Computed values

## amorphous SiO₂ surface with an OH density of 4.1 nm⁻², reaction [C2H3O2]* + CoCp(CO)2 → [C2H3O2]Co(C5H5)(CO)* + CO (CoCp(CO)2 = dicarbonyl(cyclopentadienyl)cobalt) at a full inhibitor layer of acetic acid (bound by AcOH + OH* → C2H3O2* + H2O; 3.4 per nm²), lateral cell area 1.45 nm², under 10 Pa of gas
transition-state theory on optB88-vdW//r2SCAN+rVV10 results
remark: not checked against measurements; an unconfirmed saddle; one patch of a glass that a learned potential made; the slab has a lower form; with estimated vibrations
k_B T² d ln k/dT for the reaction from the adsorbed state at 250 °C: 1.83 eV
base-10 logarithm of the unimolecular rate constant from the adsorbed state in s⁻¹ at 250 °C: -4.8
log10 of the reverse rate constant in s⁻¹ at 250 °C: 11.8
log10 of the reaction probability per surface collision at 250 °C: -15.9